the reaction Mo(N(CH3)2)4* → Mo(CH3NCH2)(N(CH3)2)3* + H* on Mo(321) by RPBE//rev-vdW-DF2 (remark: this method puts whole depositions too far uphill) → ΔEr (each adsorbed species calculated separately) -1.17 eV
HCN* → CN* + H* on Co/Si-terminated CoSi(100) by r2SCAN+rVV10//rev-vdW-DF2 (remark: not checked against measurements; the slab's lower magnetic state isn't used) → ΔEr (each adsorbed species calculated separately) 0.09 eV
decomposition of surface-bound CF₂ to surface-bound CF and fluorine adatom on Rh(111) by rev-vdW-DF2 (remark: not checked against measurements) → ΔEr (each adsorbed species calculated separately) -0.68 eV
the reaction PO* → O* + P* on Si-terminated MnP-type RhSi(011) (axes b < a < c) by optB88-vdW//rev-vdW-DF2 (remark: not checked against measurements) → ΔEr (each adsorbed species calculated separately) 0.81 eV